Crystal; Case; Functional; Remark; Initial-state part of the O 1s shift (relative to O bonded to H and C in gaseous MeOH) [eV]
(0001)-oriented hexagonal La₂O₃ with a hydroxylated surface carrying 10.0 OH sites per nm²; "O atom (bonded to H and C, and to La of the surface; donating an H bond to O) of intact adsorbed MeOH, surface coverage 0.83 nm⁻²"; r²SCAN ΔSCF on r²SCAN+rVV10 geometries; "not checked against measurements; one of several forms of this termination; the surface is metastable, as it has a lower form; a bond of the surface opens"; -0.63